crystal, system, method, remark, result
bare Ru(0001), "reaction HfCl4 → HfCl3* + Cl* at a full inhibitor layer of butyltrihydroxysilane (bound by Si(nBu)(OH)3 → SiC4H11O3* + ½ H2; 5.1 per nm²), less one molecule per cell,, 1.57 nm² cell, gas at 10 Pa", transition-state theory on r2SCAN+rVV10, "not checked against measurements; from a constrained structure, not a true saddle; the rate leaves out the wait in a deeper state, so may be far too fast; the reference layer relaxed to a lower form; the top may be a constrained point on the way into the layer; with estimated vibrations", "base-10 logarithm of the Arrhenius A factor for reaction from the adsorbed precursor state in s⁻¹ at 250 °C 12.4; log10 of the surface reaction rate constant relative to the adsorbed state, k in s⁻¹, T = 250 °C 6.8"
bare W(110), "reaction MoOF4 → MoOF3* + F* at a full inhibitor layer of butanethiol (bound by BuSH → C4H9S* + ½ H2; 6.1 per nm²), 1.48 nm² cell", optB88-vdW//r2SCAN+rVV10, not checked against measurements, energy change of reaction from isolated reactants to adsorbed products -1.85 eV
"amorphous WO3 with 4.1 OH per nm² (a model of tungsten's native oxide), carrying the product of O-H* + Mo(NtBu)2(NMe2)2 → O-Mo(NtBu)2(NMe2)* + HNMe2", "H2 adsorbed, 1.46 nm² cell", r2SCAN+rVV10, not checked against measurements; one patch of a glass that a learned potential made; the precursor's own reaction is doubtful, molecular adsorption energy (negative if bound) -0.11 eV
clean Mo(110) surface, "reaction [C6H5N]H* + Mo(MeCp)(CO)2(NO) → [C6H5N]Mo(CO)2(NO)* + MeCpH (Mo(MeCp)(CO)2(NO) = dicarbonyl(methylcyclopentadienyl)(nitrosyl)molybdenum) at a full inhibitor layer of aniline (bound by aniline → C6H6N* + ½ H2; 2.6 per nm²), 1.54 nm² periodic slab model", r2SCAN+rVV10, "not checked against measurements; from a constrained structure, not a true saddle; the true top may be higher", ΔE_TS (vs. separated reactants) 2.20 eV; activation energy from the adsorbed state 2.95 eV
hydroxylated monoclinic HfO2(-111) surface with 2.3 terminal and 2.3 bridging OH groups per nm², "reaction O-H* + RuCp2 → O-Ru(C5H5)* + CpH (RuCp2 = bis(cyclopentadienyl)ruthenium), 1.31 nm² periodic slab model", rev-vdW-DF2//r2SCAN+rVV10, not checked against measurements; the reference surface relaxed to a lower form, "energy change of reaction from isolated reactants to adsorbed products 0.70 eV; ΔE_rxn (separated reactants → separated products) 2.11 eV; reaction energy including product desorption, relative to the separated reactants, with the surface annealed 0.90 eV; E_des of the gaseous product 1.41 eV"
amorphous SiO2 with 4.1 OH per nm², "reaction O-H* + GaMe3 → O-GaMe2* + CH4 (GaMe3 = trimethylgallium) at a full inhibitor layer of (dimethylamino)trimethylsilane (bound by SiMe3(NMe2) + H* → SiC3H9* + C2H7N; 2.8 per nm²), less one molecule per cell,, 1.45 nm² cell, gas at 10 Pa", transition-state theory on ωB97M-V//r2SCAN+rVV10, not checked against measurements; one patch of a glass that a learned potential made; the slab has a lower form; with estimated vibrations, "Arrhenius parameter E_a for the rate constant from the adsorbed state at 250 °C 0.98 eV; log10 of the surface reaction rate constant relative to the adsorbed state, k in s⁻¹, T = 250 °C 3.7; log10 of the rate constant of the reverse reaction in s⁻¹ at 250 °C -9.3; E_a,des of the gaseous product at 250 °C (Arrhenius) 0.10 eV; log10 of the first-order rate constant for desorption of the gaseous product in s⁻¹ at 250 °C 12.4; log10 of the probability of reaction per gas-surface collision at 250 °C -9.3"
"model native oxide of Mo: a-MoO3, 4.1 OH nm⁻²", "reaction Ru(EtCp)2 → C14H17Ru* + H* (by C-H scission; Ru(EtCp)2 = bis(ethylcyclopentadienyl)ruthenium) at a full inhibitor layer of ethanol (bound by EtOH + OH* → C2H5O* + H2O; 3.4 per nm²), less one molecule per cell,, at a gas pressure of 10 Pa, in a 1.46 nm² simulation cell", transition-state theory on r2SCAN+rVV10, "not checked against measurements; from a constrained structure, not a true saddle; its electronic state is in doubt; one patch of a glass that a learned potential made; with estimated vibrations", log10 of the rate constant of the reverse reaction in s⁻¹ at 250 °C -0.8
OH-passivated 4H-SiC(0001) (one Si–OH bond per topmost Si), "reaction O-H* + Ru(PhEt)(Et-chd) → O-Ru(Et-chd)(PhEt·H)* (Ru(PhEt)(Et-chd) = (1-ethyl-1,4-cyclohexadiene)(ethylbenzene)ruthenium), 0.98 nm² periodic slab model", r2SCAN+rVV10, this method missed its lab check on barriers; a lower path may exist; crowded by its periodic images; on the hexagonally stacked one of this polytype's two terraces, activation energy from the adsorbed state 2.24 eV; ΔE_TS (vs. separated reactants) 1.34 eV